Simulation summary

## BaCrTeO6 (C2, no. 5)
r2SCAN+U results
shear modulus: 38 GPa
Young's modulus: 101 GPa

## hexagonal FeGe (P6/mmm, no. 191)
r²SCAN results
shear modulus: 66 GPa
Young's modulus: 165 GPa

## monoclinic Y2WO6
r²SCAN results
shear modulus: 79 GPa
Young's modulus: 205 GPa

## Mg26SiSe27 (Fm-3m, no. 225)
r²SCAN results
shear modulus: 46 GPa
Young's modulus: 112 GPa

## FeGa7Al24N32 (Cm, no. 8)
r²SCAN results
shear modulus: 125 GPa
Young's modulus: 312 GPa

## Ti9O2N4 (P-3c1, no. 165)
r²SCAN results
shear modulus: 138 GPa
Young's modulus: 345 GPa

## Zr2TcIn (P4/mmm, no. 123)
r2SCAN+rVV10 results
shear modulus: 63 GPa
Young's modulus: 163 GPa

## Eu2CuH6 (I4/mmm)
r²SCAN results
shear modulus: 46 GPa
Young's modulus: 112 GPa

## ZrTaBe4 (P6/mmm, no. 191)
r²SCAN results
shear modulus: 128 GPa
Young's modulus: 296 GPa

## LiCaAlF6 (P-31c)
r²SCAN results
shear modulus: 39 GPa
Young's modulus: 100 GPa
observed: Young's modulus = 96 GPa

## Sr3Zr2O7 (I4/mmm, no. 139)
r²SCAN results
shear modulus: 80 GPa
Young's modulus: 202 GPa

## GaSbO2 (P63/mmc, no. 194)
r²SCAN results
shear modulus: 50 GPa
Young's modulus: 135 GPa

## Cs2CaCl4 (I4/mmm, no. 139)
r²SCAN results
shear modulus: 9 GPa
Young's modulus: 23 GPa

## LuTi7N8 (Fm-3m, no. 225)
r²SCAN results
shear modulus: 190 GPa
Young's modulus: 464 GPa

## In3GaO6 (R-3, no. 148)
r2SCAN+rVV10 results
shear modulus: 72 GPa
Young's modulus: 190 GPa

## Co2Ni (I4/mmm)
r²SCAN results
shear modulus: 107 GPa
Young's modulus: 275 GPa

## Hf4ZnIn10Al (P4mm)
r2SCAN+rVV10 results
shear modulus: 57 GPa
Young's modulus: 141 GPa

## CaBiCrO5 (Pbca, no. 61)
r2SCAN+U results
shear modulus: 37 GPa
Young's modulus: 95 GPa

## Cd3O2(SO4) (P-1)
r²SCAN results
shear modulus: 27 GPa
Young's modulus: 74 GPa

## Pr4PdHg (F-43m, no. 216)
r2SCAN+rVV10 results
shear modulus: 22 GPa
Young's modulus: 57 GPa

## CsSbI4 (C2/c, no. 15)
r2SCAN+rVV10 results
shear modulus: 5 GPa
Young's modulus: 13 GPa

## AgCu24Ti3Mo4Se32 (I-42m, no. 121)
r²SCAN results
shear modulus: 23 GPa
Young's modulus: 58 GPa

## SrLaPd (Cmcm, no. 63)
r2SCAN+rVV10 results
shear modulus: 12 GPa
Young's modulus: 31 GPa

## HfMoSb4 (Cm, no. 8)
r2SCAN+rVV10 results
shear modulus: 70 GPa
Young's modulus: 171 GPa

## Y2IrGa3 (Pmc21, no. 26)
r2SCAN+rVV10 results
shear modulus: 51 GPa
Young's modulus: 132 GPa

## Hg2CdTe3 (Cc, no. 9)
r2SCAN+rVV10 results
shear modulus: 13 GPa
Young's modulus: 36 GPa

## In3SeS3 (I-43m)
r²SCAN results
shear modulus: 28 GPa
Young's modulus: 72 GPa

## wadeite-type Rb2SnSi3O9
r2SCAN+rVV10 results
shear modulus: 50 GPa
Young's modulus: 125 GPa

## BaPt3Ga2 (P6/mmm, no. 191)
LDA results
shear modulus: 63 GPa
Young's modulus: 166 GPa

## YAl2 (Fd-3m)
r²SCAN results
shear modulus: 68 GPa
Young's modulus: 162 GPa

## Bi7Zn16InV8O48 (P1, no. 1)
r²SCAN results
shear modulus: 34 GPa
Young's modulus: 91 GPa

## CsAgSn3 (I4mm, no. 107)
r²SCAN results
shear modulus: 16 GPa
Young's modulus: 42 GPa